Simulation summary

| compound | space group | method | theoretical band-gap energy [eV] |
|---|---|---|---|
| ordered Ba0.5Sr0.5Pb2As2 | P2/m | vdW-DF3-opt1 | 0.00 |